{"formula": "trigonal Ta2C (ditantalum carbide)", "sg": "P-3m1, trigonal", "case": "cadmium diffusion by exchange with a vacancy, on the Ta sublattice, in a pair with one Ta vacancy", "xc": "PBEsol on r2SCAN geometries", "remark": "the same calculation in r2SCAN missed its lab check", "extrinsic diffusion activation energy (fixed vacancy concentration) [eV]": 2.82}
{"formula": "hexagonal AlTi2N", "sg": "P6_3/mmc, hexagonal", "case": "gallium diffusion by exchange with a vacancy, on the Al sublattice, in a pair with one Al vacancy", "xc": "PBEsol on r2SCAN geometries", "remark": "the same calculation in r2SCAN missed its lab check", "extrinsic diffusion activation energy (fixed vacancy concentration) [eV]": 0.70}
{"formula": "orthorhombic RhSi (rhodium monosilicide)", "sg": "Pnma, orthorhombic", "case": "potassium diffusion by exchange with a vacancy, Si-substitutional, in a pair with V_Si, axes chosen so that c > a > b", "xc": "optB86b-vdW on r2SCAN geometries", "remark": "the same calculation in r2SCAN missed its lab check", "extrinsic diffusion activation energy (fixed vacancy concentration) [eV]": 0.68}
{"formula": "cubic HfN (hafnium mononitride)", "sg": "Fm-3m, cubic", "case": "tin diffusion by exchange with a vacancy, on the Hf sublattice, in a pair with one Hf vacancy", "xc": "optB86b-vdW on r2SCAN geometries", "remark": "the same calculation in r2SCAN missed its lab check", "extrinsic diffusion activation energy (fixed vacancy concentration) [eV]": 3.79}
{"formula": "RuAl", "sg": "Pm-3m", "case": "Zr migration by the vacancy mechanism, on Al's site, paired with a vacancy of Al", "xc": "PBEsol on r2SCAN geometries", "remark": "the same calculation in r2SCAN missed its lab check; a structure wasn't relaxed in its final electronic state; an upper bound; the vacancy wasn't relaxed in its final electronic state", "extrinsic diffusion activation energy (fixed vacancy concentration) [eV]": 3.17}
{"formula": "orthorhombic ZrSi2 (zirconium disilicide)", "sg": "Cmcm, orthorhombic", "case": "tantalum diffusion by exchange with a vacancy, replacing Zr, paired with a vacancy on the Zr sublattice, axis lengths c < a < b", "xc": "PBEsol on r2SCAN geometries", "remark": "the same calculation in r2SCAN missed its lab check", "extrinsic diffusion activation energy (fixed vacancy concentration) [eV]": 5.27}
{"formula": "RuTi", "sg": "Pm-3m", "case": "Ir migration by the vacancy mechanism, on Ru's site, paired with a vacancy of Ru", "xc": "r2SCAN", "remark": "this method missed its lab check; an upper bound", "extrinsic diffusion activation energy (fixed vacancy concentration) [eV]": 4.75}
{"formula": "hexagonal ZrB2 (zirconium boride)", "sg": "P6/mmm, hexagonal", "case": "sodium diffusion by exchange with a vacancy, on the Zr sublattice, in a pair with one Zr vacancy", "xc": "PBEsol on r2SCAN geometries", "remark": "the same calculation in r2SCAN missed its lab check; may not be converged with the cell's size; a lower, disordered structure isn't counted", "extrinsic diffusion activation energy (fixed vacancy concentration) [eV]": 5.51}
{"formula": "Ru2Al3", "sg": "I4/mmm", "case": "V migration by the vacancy mechanism, on Ru's site, paired with a vacancy of Ru", "xc": "r2SCAN", "remark": "this method missed its lab check; an upper bound", "extrinsic diffusion activation energy (fixed vacancy concentration) [eV]": 2.99}
{"formula": "MoN", "sg": "Pnma", "case": "Cr migration by the vacancy mechanism, on Mo's site, paired with a vacancy of Mo, axes b < c < a", "xc": "optB86b-vdW on r2SCAN geometries", "remark": "the same calculation in r2SCAN missed its lab check; the perfect host can distort, which makes this less sure", "extrinsic diffusion activation energy (fixed vacancy concentration) [eV]": 2.46}
{"formula": "Ta2N", "sg": "P-31m", "case": "Os migration by the vacancy mechanism, on Ta's site, paired with a vacancy of Ta", "xc": "optB86b-vdW on r2SCAN geometries", "remark": "the same calculation in r2SCAN missed its lab check", "extrinsic diffusion activation energy (fixed vacancy concentration) [eV]": 2.74}
{"formula": "ScAl", "sg": "Pm-3m", "case": "Pd migration by the vacancy mechanism, on Sc's site, paired with a vacancy of Sc", "xc": "r2SCAN", "remark": "this method missed its lab check; the whole cell distorts, so it may depend on the cell's size; may not be converged with the cell's size; an upper bound", "extrinsic diffusion activation energy (fixed vacancy concentration) [eV]": 1.52}